Simulation summary

A neutral Ta vacancy in TaPt6Ga [P4/mmm] (32-atom simulation cell, with respect to the elemental phases) was studied in r2SCAN, where its E_form equals 3.04 eV.
Within PET-MAD-S 1.6 (machine-learned potential), a neutral Sn vacancy (8-fold site) in In5Ga2Sn4 [C2/m] (33-atom simulation cell, with respect to the elemental phases) is found to have an E_form of 0.10 eV.
Within r2SCAN, a neutral C vacancy (site 1 of 2) in Ti5C4O [R-3m] (40-atom simulation cell, with respect to the elemental phases) is found to have an E_form of 1.78 eV.
A neutral Sb vacancy (site 4 of 8) in ordered Ga0.125Al0.875Sb [Cm] (32-atom simulation cell, with respect to the elemental phases) was studied in LDA (remark: doubtful: it includes the strain energy of another functional's geometry), where its E_form equals 3.56 eV.
Within HSE06, a neutral Cu vacancy in TaNi4Cu [F-43m] (24-atom simulation cell, with respect to the elemental phases) (remark: doubtful: it includes the strain energy of another functional's geometry) is found to have an E_form of 1.92 eV.
Within PBEsol, a neutral Cu vacancy in Ru2NiCu [P4/mmm] (36-atom simulation cell, with respect to the elemental phases) is found to have an E_form of 1.59 eV.
A neutral Br vacancy in a sheet of Ac2SiBr2 (35-atom simulation cell, with respect to the elemental phases) was studied in HSE06 (remark: doubtful: it includes the strain energy of another functional's geometry), where its E_form equals 3.66 eV.
Within SevenNet-l3i5 (machine-learned potential), a neutral Fe vacancy (site 3 of 4) in Hf3Fe8Ga [Cm] (36-atom simulation cell, with respect to the elemental phases) is found to have an E_form of 1.93 eV.